At the r²SCAN level, an As dopant on a Si site in tetragonal HfSiO4 (hafnium orthosilicate) (I41/amd) (remark: this charge state isn't settled) shows a Bader charge of the As atom (defect charge -3) of 0.77 e.

According to r²SCAN, an As dopant on a Ge site in zinc-blende GeSi (F-43m) has a Bader charge of the As atom (defect charge +1) of -1.09 e and a Bader charge of the As atom (defect charge 0) of -0.98 e.

According to r²SCAN, an As interstitial defect in monoclinic ScAl7N8 (Cm) (atomically ordered alloy) (remark: the guest may have taken a host atom's site) has a Bader charge of the As atom (defect charge -3) of -2.28 e.

At the r²SCAN level, an As interstitial defect in monoclinic HfZrO4 (hafnium zirconate) (P21) (atomically ordered alloy) (remark: the guest may have taken a host atom's site) shows a Bader charge of the As atom (defect charge -3) of -1.30 e.

At the r²SCAN level, an As interstitial defect in ferroelectric orthorhombic zirconium oxide (remark: the guest may have taken a host atom's site; this charge state isn't settled) shows a Bader charge of the As atom (defect charge -3) of -1.25 e.

At the r²SCAN level, an As dopant on an O site in magnesium aluminum oxide spinel (Fd-3m) shows a Bader charge of the As atom (defect charge +2) of -0.30 e, a Bader charge of the As atom (defect charge +1) of -0.90 e, a Bader charge of the As atom (defect charge 0) of -1.57 e and a Bader charge of the As atom (defect charge -1) of -2.23 e.

At the r²SCAN level, an As dopant on a F site in tetragonal magnesium difluoride (remark: this charge state isn't settled) shows a Bader charge of the As atom (defect charge +4) of 2.06 e, a Bader charge of the As atom (defect charge +3) of 1.42 e, a Bader charge of the As atom (defect charge +2) of 0.69 e, a Bader charge of the As atom (defect charge +1) of -0.02 e, a Bader charge of the As atom (defect charge 0) of -0.70 e and a Bader charge of the As atom (defect charge -1) of -1.44 e.

At the r²SCAN level, As on Zr's site in ZrSiO4 (I41/amd) shows a Bader charge of the As atom (defect charge +1) of 2.76 e and a Bader charge of the As atom (defect charge -1) of 1.89 e.

At the r²SCAN+rVV10 level, an As dopant on a Te site in rhombohedral germanium monotelluride shows a Bader charge of the As atom (defect charge -1) of -0.58 e.

According to r²SCAN, As on S's site in zinc-blende CdS (F-43m) has a Bader charge of the As atom (defect charge +3) of 0.23 e, a Bader charge of the As atom (defect charge +2) of -0.09 e and a Bader charge of the As atom (defect charge -1) of -0.79 e.

According to r²SCAN, an As dopant on a Si site in α-trisilicon tetranitride (Wyckoff position 6c, coordinated by 4 N at an average distance of 1.74 Å) has a Bader charge of the As atom (defect charge +1) of 2.43 e, a Bader charge of the As atom (defect charge -1) of 1.49 e and a Bader charge of the As atom (defect charge -3) of 0.42 e.

At the r²SCAN+rVV10 level, an As interstitial defect in GaSb (gallium(III) antimonide) shows a Bader charge of the As atom (defect charge +1) of -0.45 e and a Bader charge of the As atom (defect charge -1) of -0.68 e.